Relaxed structures from a DFT study of a free-standing (101) film of 6 cation layers cut from tetragonal (P42/nmc) HfO2; indexed on a 3.6 × 3.6 × 5.2 Å cell, 1×2 cell, bare, doped with 2 La for Hf and 1 O vacancy per 89 Å² cell

They can include metastable forms, forms that only their symmetry keeps from distorting, and reference structures, such as a clean host or a free molecule. Many lattices were held, and may come from another functional. Learned potentials proposed many of the starting structures, and made any amorphous part.

A film (46 Hf, 2 La and 95 O atoms), relaxed in r2SCAN+rVV10:
143
Lattice="7.1306 0 0 7.1306 12.539 0 0 0 31.2" pbc="T T F"
O 10.3 6.371 6.988
O 7.557 12.523 7.16
O 7.045 6.636 7.319
O 3.606 0.263 7.363
O 8.704 3.863 7.414
O 5.247 3.649 7.473
O 9.109 9.862 7.464
O 12.58 9.832 7.602
Hf 9.069 7.624 7.928
Hf 6.962 4.669 8.019
Hf 3.346 4.659 8.106
Hf 10.818 10.898 8.147
Hf 1.683 1.219 8.211
Hf 7.309 10.841 8.202
Hf 5.114 1.548 8.254
Hf 5.599 7.819 8.356
O 7.058 2.12 8.743
O 3.343 2.447 8.672
O 5.152 5.861 8.904
O 10.715 8.272 8.934
O 7.389 8.605 8.932
O 12.619 12.122 8.955
O 8.924 5.947 9.107
O 9.028 11.941 9.128
O 6.968 4.395 10.015
O 10.945 10.554 10.117
O 3.506 4.455 10.229
O 5.151 1.784 10.324
O 7.161 10.721 10.298
O 1.743 1.603 10.416
O 5.517 7.891 10.484
Hf 5.385 5.597 10.938
Hf 7.028 2.514 10.989
Hf 3.416 2.575 11.015
O 8.97 7.84 10.957
Hf 8.986 5.734 11.144
Hf 10.798 8.76 11.123
Hf 7.246 8.863 11.135
Hf 12.432 11.862 11.068
Hf 8.78 12.006 11.206
O 6.996 0.413 11.428
O 3.538 0.178 11.674
O 8.734 3.735 11.835
O 7.08 6.319 11.832
O 3.722 6.468 11.767
O 5.399 3.789 11.965
O 12.498 10.031 11.991
O 9.047 10.102 11.971
O 3.474 2.365 13.023
O 7.078 2.305 13.164
O 7.152 8.664 13.151
O 10.881 8.564 13.251
O 8.737 12.346 13.335
O 8.985 5.781 13.41
O 12.559 12.25 13.358
O 5.341 5.775 13.774
Hf 8.887 3.539 13.879
Hf 3.547 0.464 13.981
Hf 5.379 3.608 14.019
Hf 7.16 6.738 14.029
Hf 10.691 6.699 14.025
Hf 8.907 9.891 14.054
Hf 12.469 9.856 14.073
Hf 7.047 0.566 14.206
O 10.667 10.894 14.249
O 3.496 4.313 14.704
O 7.19 4.355 14.67
O 7.141 10.834 14.657
O 8.891 7.979 14.772
O 1.89 1.736 14.945
O 5.133 1.701 14.916
O 5.692 8.019 15.023
O 7.519 6.44 16.057
O 10.742 6.849 16.076
O 3.519 0.221 16.197
O 7.059 0.727 16.338
O 9.175 9.962 16.29
O 12.144 10.014 16.334
O 5.609 3.511 16.627
O 8.537 3.433 16.899
Hf 8.939 7.82 16.867
Hf 1.849 1.43 17.006
Hf 5.279 7.922 17.04
Hf 5.169 1.49 17.061
La 3.515 4.666 17.088
Hf 7.114 4.771 17.098
La 7.097 10.913 17.117
Hf 10.626 10.941 17.363
O 7.183 8.579 17.59
O 3.483 2.31 17.784
O 5.47 6.02 17.848
O 10.659 8.59 17.964
O 8.974 12.137 18.045
O 8.932 6.094 18.141
O 12.293 12.173 18.075
O 7.031 4.458 19.127
O 5.465 2.102 19.206
O 1.485 1.811 19.295
O 10.593 10.679 19.419
O 7.048 10.792 19.444
O 3.722 4.592 19.458
O 5.55 7.972 19.494
Hf 5.522 5.75 19.936
Hf 3.386 2.556 19.967
O 8.958 8.018 19.972
Hf 10.875 8.758 20.135
O 3.51 0.489 20.235
Hf 9.163 5.831 20.208
Hf 12.343 11.885 20.162
Hf 8.769 12.107 20.209
Hf 7.061 2.744 20.31
Hf 7.192 8.94 20.38
O 6.882 0.472 20.755
O 8.895 3.849 20.901
O 7.205 6.448 20.939
O 3.877 6.692 20.893
O 12.43 10.007 21.068
O 5.619 4.085 21.231
O 8.628 10.334 21.261
O 3.56 2.406 22.005
O 1.741 0.184 22.238
O 10.528 8.871 22.199
O 12.192 12.211 22.29
O 7.278 2.482 22.355
O 9.21 5.898 22.405
O 7.017 8.657 22.402
Hf 6.842 0.526 22.88
Hf 7.445 6.681 23.028
Hf 9.157 3.648 23.054
O 5.5 6.105 23.08
Hf 5.576 3.813 23.205
Hf 10.846 7.049 23.154
Hf 8.776 9.866 23.198
Hf 12.207 10.057 23.153
Hf 3.433 0.779 23.256
O 7.017 11.036 23.654
O 3.732 4.444 23.804
O 7.418 4.633 23.792
O 10.425 11.038 23.786
O 5.375 1.705 23.861
O 8.897 7.933 23.989
O 2.203 1.98 24.209
O 11.927 8.443 24.212
